Simulation summary

| Formula | Case | Theory | Remark | Length of the new Zr-O bond in the product [Å] |
|---|---|---|---|---|
| α-cristobalite SiO2(101) with 4.9 single silanols per nm² | reaction Ga-O-H* + Zr(NMe2)4 → Ga-O-Zr(NMe2)3* + HNMe2 (next cycle's ligand exchange; following O-H* + GaMe3 → O-GaMe2* + CH4 and then O-GaMe2* + H2O → O-GaMe(OH)* + CH4 and then O-GaMe(OH)* + H2O → O-Ga(OH)2* + CH4; the grafted Ga is bonded to one O and one OH of the surface), 1.63 nm² cell | r²SCAN+rVV10 | other bonds change too; the starting surface has a lower form | 1.94 |